Calculated properties

The reaction [C5H7O2]* + Mo(cht)(CO)3 → [C5H7O2]Mo(cht)(CO)2* + CO (Mo(cht)(CO)3 = tricarbonyl(cycloheptatriene)molybdenum) at a full inhibitor layer of acetylacetone (enol) (bound by Hacac → C5H7O2* + ½ H2; 3.4 per nm²) on pristine TiN(100) (A = 1.78 nm² per cell) was studied in rev-vdW-DF2//r2SCAN+rVV10 (remark: not checked against measurements; from a constrained structure, not a true saddle; its electronic state is in doubt), where its surface reaction barrier starting from the adsorbed state equals 5.48 eV.

MoCl5 adsorbed on a full inhibitor layer of butylphosphonic acid (bound by BuPO3H2 → PC4H10O3* + ½ H2; 5.2 per nm²) on bare cubic TaN(100), distorted (A = 1.54 nm² per cell) was studied in optB88-vdW//r2SCAN+rVV10 (remark: not checked against measurements; its electronic state is in doubt; the adsorbed precursor is ionized, so this holds only at about one per cell; the ideal slab's distortion is peculiar to this cell), where its adsorption energy for molecular (undissociated) adsorption, negative if favourable equals -2.00 eV.

Within HSE06-D3(BJ)//r2SCAN+rVV10, the reaction MoO2Cl2 → MoO2Cl* + Cl* at a full inhibitor layer of (dimethylamino)trimethylsilane (bound by SiMe3(NMe2) + H* → SiC3H9* + C2H7N; 2.8 per nm²) on hydroxylated wurtzite ZnO(0001), with 5.6 bridging OH per nm² (1.44 nm² cell) (remark: not checked against measurements; the polar slab has an unscreened field; the top may be a constrained point on the way into the layer) is found to have a transition-state energy relative to the separated reactants of 0.12 eV and a ΔE_TS, inhibited minus uninhibited surface, each at its best site of 3.78 eV.

Within transition-state theory on ωB97M-V//r2SCAN+rVV10, the reaction O-[C3H9Si]* + SiH2I2 → O-SiH2I* + [C3H9Si]I at a full inhibitor layer of (dimethylamino)trimethylsilane (bound by SiMe3(NMe2) + H* → SiC3H9* + C2H7N; 2.8 per nm²) on amorphous SiO2 with 4.1 OH per nm² (1.45 nm² cell, gas at 10 Pa) (remark: not checked against measurements; one patch of a glass that a learned potential made; the slab has a lower form; with estimated vibrations) is found to have a log10 of the surface reaction rate constant relative to the adsorbed state, k in s⁻¹, T = 400 °C of -4.6.

Within r2SCAN+rVV10, tetrakis(dimethylamido)hafnium adsorbed on a full inhibitor layer of butanethiol (bound by BuSH → C4H9S* + ½ H2; 5.3 per nm²) on (110) face of tungsten with a half monolayer of atomic oxygen adsorbed in threefold hollow positions (2×1 periodicity) (A = 1.70 nm² per cell) is found to have a minimum molecule–inhibitor H–H distance of 2.21 angstrom, a height of the precursor Hf atom above the topmost heavy atom of the undisturbed layer of 3.0 angstrom and a net Bader charge on the adsorbed molecule of 0.02 e.

The reaction Ru(EtCp)2 → Ru(EtCp)* + EtCp* (Ru(EtCp)2 = bis(ethylcyclopentadienyl)ruthenium) on clean (100) surface of copper (A = 1.01 nm² per cell) was studied in rev-vdW-DF2//r2SCAN+rVV10 (remark: not checked against measurements), where its ΔE_rxn (separated reactants → adsorbed products, surface annealed) equals -1.16 eV.

Within r2SCAN+rVV10, the reaction MoO2Cl2 → MoO2Cl* + Cl* at a full inhibitor layer of (dimethylamino)trimethylsilane (bound by SiMe3(NMe2) → SiC5H14N* + ½ H2; 1.9 per nm²), less one molecule per cell, on clean (111) surface of iridium (A = 1.59 nm² per cell) (remark: not checked against measurements) is found to have a transition-state energy relative to the separated reactants of -2.62 eV, a ΔE_TS, inhibited minus uninhibited surface, each at its best site of -0.21 eV and a reaction energy before product desorption, relative to the separated reactants of -2.79 eV.

Bis(cyclopentadienyl)ruthenium adsorbed on (0001) face of beta-Si3N4 with a mixed termination of 6.0 Cl and 6.0 NH per square nanometre (surface cell area 1.50 nm², p = 10 Pa) was studied in transition-state theory on HSE06-D3(BJ)//r2SCAN+rVV10 (remark: not checked against measurements), where its log10 θ_mol,eq (fractional, non-reactive) at 250 °C equals -8.2.

Within optB88-vdW//r2SCAN+rVV10, the reaction HfCl4 → HfCl3* + Cl* at a full inhibitor layer of aniline (bound by aniline → C6H6N* + ½ H2; 4.0 per nm²) on Ru(0001)-(2×2)-O (0.25 ML, hcp sites) (A = 1.76 nm² per cell) (remark: not checked against measurements; an inhibitor lifts off the surface, over an unknown barrier; includes a rearrangement of the surface; the inhibitors move aside, over an unknown barrier; the top may be a constrained point on the way into the layer) is found to have a transition-state energy relative to the separated reactants of 0.53 eV and a ΔE_TS, inhibited minus uninhibited surface, each at its best site of 2.44 eV.

The reaction OH* + BuSH → SBu* + H2O (BuSH = butanethiol) on hydroxyl-covered (-111) face of monoclinic-phase HfO2 with 2.3 singly coordinated and 2.3 bridging OH species per nm² (surface cell area 1.31 nm², p = 10 Pa) was studied in transition-state theory on ωB97M-V//r2SCAN+rVV10 (remark: r2SCAN+rVV10 missed its lab check on sticking probabilities; a lower path may exist; with estimated vibrations), where its log10 of the surface reaction rate constant relative to the adsorbed state, k in s⁻¹, T = 250 °C equals 8.5.

Within ωB97M-V//r2SCAN+rVV10, the reaction N-H* + Ru(dmbd)(CO)3 → N-Ru(CO)3(dmbd·H)* (Ru(dmbd)(CO)3 = tricarbonyl(2,3-dimethylbutadiene)ruthenium) on amorphous Si2N2O with 1.7 NH2, 3.4 OH and 3.4 NH per nm² (1.18 nm² cell) (remark: not checked against measurements; its edge-sharing tetrahedra may be unusually reactive; one patch of a glass that a learned potential made; the slab has a lower form) is found to have a reaction energy before product desorption, relative to the separated reactants of 0.72 eV.

Within transition-state theory on optB88-vdW//r2SCAN+rVV10, the reaction O-H* + MoCl5 → O-MoCl4* + HCl at a full inhibitor layer of aniline (bound by aniline + OH* → C6H6N* + H2O; 3.3 per nm²) on hydroxyl-covered hexagonal La2O3(0001) (OH coverage 10.0 nm⁻²) (surface cell area 1.20 nm², p = 10 Pa) (remark: not checked against measurements; a surface atom is drawn up, over an unknown barrier; from a constrained structure, not a true saddle; the adsorbed precursor is ionized, so this holds only at about one per cell; the reference layer relaxed to a lower form; the slab has a lower form; the surface has many forms, and lower ones may exist; the true top may be higher; with estimated vibrations) is found to have a log10 of the surface reaction rate constant relative to the adsorbed state, k in s⁻¹, T = 400 °C of 2.0.